First-principles data

| formula | space group | system | theory | remark | result |
|---|---|---|---|---|---|
| SrCaPb | Pnma | indium at the lead position (In_{Pb}), 1 in 8 | DFT (LDA) | doubtful | net spin moment of the cell 0.001 μB; largest spin moment on one atom 0.000 μB |
| ilmenite-type magnesium metagermanate | - | niobium at the germanium position (Nb_{Ge}), 1 in 8 | TASK | - | net spin moment of the cell 0.996 μB; largest spin moment on one atom 0.781 μB |
| rhombohedral lanthanum aluminium oxide | R-3c | tantalum at the aluminum position (Ta_{Al}), 1 in 8 | mBEEF | - | net spin moment of the cell 1.999 μB |
| cubic zinc dioxide | - | niobium at the zinc position (Nb_{Zn}), 1 in 8 | DFT (r2SCAN) | - | net spin moment of the cell 3 μB; largest spin moment on one atom 0.602 μB |
| ZnAl₂GeN₄ | I-42m | bismuth at the germanium position (Bi_{Ge}), 1 in 5 | DFT (r2SCAN) | - | net spin moment of the cell 1 μB; largest spin moment on one atom 0.184 μB |
| Bi₂FeAlO₆ | R-3 | neutral bismuth-site vacancy (V_{Bi}), 40-atom cell | DFT (PBEsol) | not the ground state | net spin moment of the cell 17 μB; largest spin moment on one atom 3.594 μB |
| FrK₂As | Fm-3m | silicon at the arsenic position (Si_{As}), 1 in 8 | DFT (r2SCAN) | - | net spin moment of the cell 1 μB |
| BaBOF3 | P21/c | Ge substituting for B, 1 in 8 | MGGAC | - | net spin moment of the cell 1.025 μB; largest spin moment on one atom 0.368 μB |
| Pb3Hf2TiO9 | P3m1 | V substituting for Hf (site 1 of 2), 1 in 4 | DFT (r2SCAN) | - | net spin moment of the cell 1 μB; largest spin moment on one atom 0.973 μB |
| ordered Sn₀.₄₃₇₅Ge₀.₄₃₇₅Si₀.₁₂₅ | P3m1 | neutral germanium-site vacancy (V_{Ge}) (site 3 of 7), 48-atom cell | DFT (PBEsol) | doubtful | net spin moment of the cell 0.429 μB; largest spin moment on one atom 0.042 μB |
| BaCuO₆I | P312 | sulfur at the oxygen position (S_{O}), 2.08% S | DFT (PBEsol) | doubtful: the cell isn't fully relaxed | net spin moment of the cell 12 μB; largest spin moment on one atom 0.901 μB |
| ZrNb₂MoS₈ | P3m1 | chromium at the niobium position (Cr_{Nb}) (site 1 of 2), 1 in 6 | HSEsol | - | net spin moment of the cell 4.872 μB; largest spin moment on one atom 2.719 μB |